Computed values

formula; system; method; remark; quadrupole coupling C_Q of ¹⁷O [MHz]
am-InGaZnO4; "O atom (bonded to 3 In; 3.24 Å from the defect) at interstitial H (charge +1; as a hydroxyl; nearest metals In at 2.6 Å, In at 2.6 Å, In at 2.8 Å, Ga at 3.3 Å and In at 3.3 Å)"; LAK on r2SCAN geometries; "such values missed their lab check; a learned potential made the glass"; 4.31